Ba₆As₂PN(011) surface in P2₁/c (terminated by half a layer of Ba over BaAs, from the bulk band edges) was studied in HSE06 hybrid DFT, where its valence band maximum below the vacuum level equals 2.4 eV.

Within r2SCAN meta-GGA, BaSr₂AlO₄F(100) surface in I4/mcm (terminated by Sr over 2 O, from the bulk band edges) is found to have a valence band maximum below the vacuum level of 4.2 eV.

orthorhombic LaYO₃(010) surface (terminated by half a layer of LaO over O, from the bulk band edges) was studied in HSE06 hybrid DFT, where its valence band maximum below the vacuum level equals 4.5 eV.

MgB₇(110) surface in Imma (terminated by 2 B over B, from the bulk band edges) was studied in HSE06 hybrid DFT, where its valence band maximum below the vacuum level equals 5.9 eV.

Within HSE06 hybrid DFT, rock-salt MnO(210) surface (terminated by MnO over MnO, from the bulk band edges) is found to have a valence band maximum below the vacuum level of 4.8 eV.

Within HSE06 hybrid DFT, the (102) surface of MgCd2ZnTe4 in I-4 (ending in MgCd2ZnTe3 over Te, from the bulk band edges) is found to have a valence band maximum below the vacuum level of 5.9 eV.

Within r2SCAN meta-GGA, AgCd₂AlS₄(101) surface in I4̄2m (terminated by half a layer of Ag over S, from the bulk band edges) is found to have a valence band maximum below the vacuum level of 6.2 eV.

Ba₂Ca₂Bi₂O(210) surface in I4/mmm (terminated by Ba₂Ca₂Bi₂O over Ba₂Ca₂Bi₂O, from the bulk band edges) was studied in r²SCAN+rVV10, where its valence band maximum below the vacuum level equals 3.4 eV.

Within r2SCAN meta-GGA, SrMnSbF(101) surface in P4/nmm (terminated by Sb over MnF, from the bulk band edges) is found to have a valence band maximum below the vacuum level of 4.6 eV.

The (110) surface of MgCd3Te4 in P-43m (ending in MgCdTe2 over Cd2Te2, from the bulk band edges) was studied in HSE06 hybrid DFT, where its valence band maximum below the vacuum level equals 5.9 eV.

Ba₂P₆O₁₇(001) surface in P2₁ (terminated by half a layer of O over O, half a layer of P, O, O, half a layer of O and O, from the bulk band edges) was studied in r2SCAN meta-GGA, where its valence band maximum below the vacuum level equals 8.7 eV.

KZnBe₃F₉(112̄0) surface in P6̄c2 (terminated by F over half a layer of Be₂F₄, F, Be and 4 F, from the bulk band edges) was studied in r2SCAN meta-GGA, where its valence band maximum below the vacuum level equals 10.4 eV.

rock-salt CaTe(210) surface (terminated by half a layer of CaTe over CaTe, from the bulk band edges) was studied in HSE06 hybrid DFT, where its valence band maximum below the vacuum level equals 5.0 eV.

Ca₉Sn₃O₂(101̄0) surface in P3̄m1 (terminated by half a layer of Ca over CaSnO, 2 Ca and CaSn, from the bulk band edges) was studied in r2SCAN meta-GGA, where its valence band maximum below the vacuum level equals 2.3 eV.

Ruddlesden–Popper Sr₃Ti₂O₇(101) surface in I4/mmm (terminated by half a layer of Sr over O, Sr and O, from the bulk band edges) was studied in HSE06 hybrid DFT, where its valence band maximum below the vacuum level equals 5.0 eV.

Within r2SCAN meta-GGA, CuMg(SeO₄)₂(011) surface in P2₁/c (terminated by O over O, from the bulk band edges) is found to have a valence band maximum below the vacuum level of 8.4 eV.

Within r2SCAN meta-GGA, ErZnAsO(102) surface in P4/nmm (terminated by ZnO over As, from the bulk band edges) (remark: 4f levels left out) is found to have a valence band maximum below the vacuum level of 4.3 eV.

The (100) surface of CuHg2AlTe4 in Pmn21 (ending in CuAlTe2 over Hg2Te2, from the bulk band edges) was studied in r²SCAN+rVV10, where its valence band maximum below the vacuum level equals 4.9 eV.

Cu₃PSe₃S(010) surface in Cm (terminated by CuPSeS over CuSe, from the bulk band edges) was studied in HSE06 hybrid DFT, where its valence band maximum below the vacuum level equals 6.1 eV.

SrZn₂F₆(112̄0) surface in P3̄1m (terminated by 2 F over F, from the bulk band edges) was studied in HSE06 hybrid DFT, where its valence band maximum below the vacuum level equals 9.7 eV.

Within HSE06 hybrid DFT, stannite-type CuZn₂InSe₄(001) surface (terminated by half a layer of Zn over 2 Se, from the bulk band edges) is found to have a valence band maximum below the vacuum level of 5.5 eV.

Within r2SCAN meta-GGA, PtP₂O₇(001) surface in P2₁/c (terminated by half a layer of O over O, P, PO₂, half a layer of O and O, from the bulk band edges) is found to have a valence band maximum below the vacuum level of 10.0 eV.

Within HSE06 hybrid DFT, La(SO₄)Cl(112̄) surface in P2₁/c (terminated by O over O, from the bulk band edges) is found to have a valence band maximum below the vacuum level of 8.8 eV.

Within r²SCAN+rVV10, SeS(001) surface in P1 (terminated by half a layer of Se over Se, S and Se, from the bulk band edges) is found to have a valence band maximum below the vacuum level of 5.3 eV.

Within HSE06 hybrid DFT, trirutile-type Bi₂MgO₆(100) surface (terminated by 3 O over Bi₂Mg, from the bulk band edges) is found to have a valence band maximum below the vacuum level of 9.0 eV.

K₂Fe(SO₄)₂·6H₂O Tutton salt(102̄) surface (terminated by half a layer of H over half a layer of H and H, from the bulk band edges) was studied in HSE06 hybrid DFT, where its valence band maximum below the vacuum level equals 4.9 eV.

Within r2SCAN meta-GGA, Ca₂CuO₃(001) surface in Immm (terminated by O over Ca, from the bulk band edges) is found to have a valence band maximum below the vacuum level of 3.3 eV.

The (101) surface of MgNi2O4 in I41/a (ending in half a plane of Ni over Mg, from the bulk band edges) was studied in HSE06 hybrid DFT, where its valence band maximum below the vacuum level equals 4.8 eV.

Within r2SCAN meta-GGA, CaBi₂O₄(110) surface in C2/c (terminated by Bi over CaO₃, from the bulk band edges) is found to have a valence band maximum below the vacuum level of 4.9 eV.

Within r2SCAN meta-GGA, Na₃GaS₃(102̄) surface in P2₁/c (terminated by Na over Na, from the bulk band edges) is found to have a valence band maximum below the vacuum level of 4.8 eV.

Within HSE06 hybrid DFT, EuGeS₃(001) surface in P1̄ (terminated by 3 S over Eu, from the bulk band edges) is found to have a valence band maximum below the vacuum level of 5.1 eV.

The (10-11) surface of Al2(HPO3)3 in P63/m (ending in H over O and AlPO, from the bulk band edges) was studied in r2SCAN meta-GGA, where its valence band maximum below the vacuum level equals 7.9 eV.